Computed values

r2SCAN run on Cd2Zn5Se7 (R3m) finished: E_form = -0.80 eV per atom
PBEsol run on HfTa2N (P4/nmm) finished: atomic volume = 14.8 Å3/atom
vdW-DF2 run on Sr2IrZn (Amm2) finished: atomic volume = 29.7 Å3/atom
rVV10 run on CoFCl (P2_1/m) finished: largest single-site spin moment (m_max) = 2.551 Bohr magnetons